DFT results

compound	system	method	remark	Arrhenius activation energy E_a with the adsorbed state as initial state, T = 400 °C [eV]	log10[k(400 °C)/s⁻¹] for the adsorbed precursor state reacting	log10 of the rate constant of the reverse reaction in s⁻¹ at 400 °C	log10 of the probability of reaction per gas-surface collision at 400 °C
a-SiO₂ with a surface OH coverage of 4.1 per nm²	reaction O-H* + MoF6 → O-MoF5* + HF at a full inhibitor layer of bis(dimethylamino)dimethylsilane (bound by SiMe2(NMe2)2 + H* → SiC4H12N* + C2H7N; 2.1 per nm²), 1.45 nm² cell, gas at 10 Pa	transition-state theory on optB88-vdW//r2SCAN+rVV10	not checked against measurements; one patch of a glass that a learned potential made; the slab has a lower form; with estimated vibrations	1.29	1.3	11.7	-9.0